ordered HgS0.75Se0.25 in I4/mmm (in the unit cell of Cd4S3Se) was studied in DFT-PBEsol, where its density of electronic states g(E) within roughly 0.2 eV on either side of the Fermi level equals 0.452 states/eV per atom.
Within r2SCAN-L, ordered Zr0.5Ti1.5NS in P3m1 is found to have a density of electronic states g(E) within roughly 0.2 eV on either side of the Fermi level of 0.452 states/eV per atom.
RhPt5 in C2/m was studied in HSEsol, where its density of electronic states g(E) within roughly 0.2 eV on either side of the Fermi level equals 1.251 states/eV per atom.
LaNiAl4Ge2 in R-3m was studied in r2SCAN+rVV10, where its density of electronic states g(E) within roughly 0.2 eV on either side of the Fermi level equals 0.197 states/eV per atom.
Within r2SCAN-L, rock-salt CdO (-1.6% [001] uniaxial strain) is found to have a density of electronic states g(E) within roughly 0.2 eV on either side of the Fermi level of 0.155 states/eV per atom, a ⟨vF⟩ of 1.991 10⁵ m/s, an E(ε) − E(0) of 1.610 meV/atom and a uniaxial stress σ (positive in tension) of -2.417 GPa.
Ti2Ta5Mo in I4/mmm was studied in optB88-vdW, where its density of electronic states g(E) within roughly 0.2 eV on either side of the Fermi level equals 1.587 states/eV per atom.
Within revTPSS, TiNb3Mo2C3 in P3m1 is found to have a density of electronic states g(E) within roughly 0.2 eV on either side of the Fermi level of 0.530 states/eV per atom.
Within DFT (LDA), Hf2Zr2As in P-3m1 is found to have a density of electronic states g(E) within roughly 0.2 eV on either side of the Fermi level of 0.794 states/eV per atom.
Within WC, Pt5InP in P4/mmm is found to have a density of electronic states g(E) within roughly 0.2 eV on either side of the Fermi level of 0.184 states/eV per atom.
Ti2W in C2/m was studied in DFT (LDA), where its density of electronic states g(E) within roughly 0.2 eV on either side of the Fermi level equals 1.536 states/eV per atom.
Al2ScZn in F-43m (in the unit cell of Mg2ScZn) was studied in vdW-DF3-opt2 (remark: doubtful), where its density of electronic states g(E) within roughly 0.2 eV on either side of the Fermi level equals 0.742 states/eV per atom and its ⟨vF⟩ equals 5.828 10⁵ m/s.
ZrCuGaAl in Pmmm was studied in DFT-HSE06, where its density of electronic states g(E) within roughly 0.2 eV on either side of the Fermi level equals 0.255 states/eV per atom and its ⟨vF⟩ equals 7.985 10⁵ m/s.
Within HISS+SOC, Ti3Ir2Pt in P4/mmm is found to have a density of electronic states g(E) within roughly 0.2 eV on either side of the Fermi level of 0.520 states/eV per atom.
YNiHgGe2 in I-4m2 (+2.25% biaxial strain parallel to (001), zero out-of-plane strain) was studied in WC, where its density of electronic states g(E) within roughly 0.2 eV on either side of the Fermi level equals 0.287 states/eV per atom.
Within MS2, CaAgGaAl2 in I4mm is found to have a density of electronic states g(E) within roughly 0.2 eV on either side of the Fermi level of 0.348 states/eV per atom.
Within DFT (LDA), β-W ((110) plane strained biaxially by -2.4%) is found to have a density of electronic states g(E) within roughly 0.2 eV on either side of the Fermi level of 0.333 states/eV per atom, an E(ε) − E(0) of 31.25 meV/atom and an average of the two in-plane principal stresses (tension taken as positive) of -13.65 GPa.
RuRh3Pt4 in P4/mmm (on the lattice of RuRh3Al4) was studied in DFT-HSE06, where its density of electronic states g(E) within roughly 0.2 eV on either side of the Fermi level equals 0.697 states/eV per atom.
Within DFT-PBEsol, YScAu2Ge2 in P3m1 is found to have a density of electronic states g(E) within roughly 0.2 eV on either side of the Fermi level of 0.291 states/eV per atom, a modulus of rigidity (Hill average) of 52.80 GPa, a VRH Young's modulus of 136.4 GPa, a C11 of 199.0 GPa, a C12 of 109.4 GPa and a C13 of 62.70 GPa.
VWCN in Pmn21 was studied in DFT-r2SCAN, where its density of electronic states g(E) within roughly 0.2 eV on either side of the Fermi level equals 0.122 states/eV per atom.
TaRuAl in Cmcm was studied in HISS, where its density of electronic states g(E) within roughly 0.2 eV on either side of the Fermi level equals 0.232 states/eV per atom.
Within DFT-PBEsol, AlYGaSn in Pmmm (remark: doubtful) is found to have a density of electronic states g(E) within roughly 0.2 eV on either side of the Fermi level of 0.315 states/eV per atom.
Within DFT-PBEsol, Ta3Ru in P4/mmm is found to have a density of electronic states g(E) within roughly 0.2 eV on either side of the Fermi level of 0.440 states/eV per atom, a ⟨vF⟩ of 5.531 10⁵ m/s, a modulus of rigidity (Hill average) of 97.02 GPa, a VRH Young's modulus of 257.1 GPa, a C11 of 355.9 GPa and a C12 of 217.5 GPa.
Within DFT (LDA), Cu6BSn2 in Fm-3m (remark: doubtful) is found to have a density of electronic states g(E) within roughly 0.2 eV on either side of the Fermi level of 0.342 states/eV per atom.
Within WC, ordered Mg0.5Zn0.5Sr in Fm-3m is found to have a density of electronic states g(E) within roughly 0.2 eV on either side of the Fermi level of 0.650 states/eV per atom and a ⟨vF⟩ of 4.924 10⁵ m/s.
Within DFT-PBEsol, Ga2SbS4 in I4/m ((001) plane strained biaxially by +0.8%) (remark: doubtful: a missing or small moment may come from starting with too little spin, or none) is found to have a density of electronic states g(E) within roughly 0.2 eV on either side of the Fermi level of 0.599 states/eV per atom.
Within DFT-r2SCAN, BaAu2P4 in I4/mmm is found to have a density of electronic states g(E) within roughly 0.2 eV on either side of the Fermi level of 0.347 states/eV per atom.
Within rSCAN, Pt2CuSi in P4/mmm (in the unit cell of Rh2CuSi) is found to have a density of electronic states g(E) within roughly 0.2 eV on either side of the Fermi level of 0.372 states/eV per atom and a ⟨vF⟩ of 6.437 10⁵ m/s.
HfNiPtPd in Pmmm was studied in LDA (VWN), where its density of electronic states g(E) within roughly 0.2 eV on either side of the Fermi level equals 0.268 states/eV per atom and its ⟨vF⟩ equals 2.647 10⁵ m/s.
Au2Cu2SnSb in I4mm ((001) plane strained biaxially by -1%) was studied in DFT-PBEsol, where its density of electronic states g(E) within roughly 0.2 eV on either side of the Fermi level equals 0.321 states/eV per atom, its E(ε) − E(0) equals 0.900 meV/atom and its average of the two in-plane principal stresses (tension taken as positive) equals -0.785 GPa.
Within DFT-r2SCAN, LaMgAg in I4/mmm is found to have a density of electronic states g(E) within roughly 0.2 eV on either side of the Fermi level of 0.931 states/eV per atom, an unscreened plasma energy averaged over polarisation directions of 3.292 eV, a bare in-plane plasma frequency ωp,ab of 3.191 eV, an unscreened plasma frequency along c of 3.484 eV, an orientation-averaged ρλ product of 17.71 10⁻¹⁶ Ω m² and an in-plane ρ0 × λ (⊥ c) of 18.81 10⁻¹⁶ Ω m².
Within DFT-r2SCAN, NbCdI4 in C2/m is found to have a density of electronic states g(E) within roughly 0.2 eV on either side of the Fermi level of 0.765 states/eV per atom.
Within optB88-vdW, AlScZr2 in Pmm2 is found to have a density of electronic states g(E) within roughly 0.2 eV on either side of the Fermi level of 1.228 states/eV per atom and a ⟨vF⟩ of 2.306 10⁵ m/s.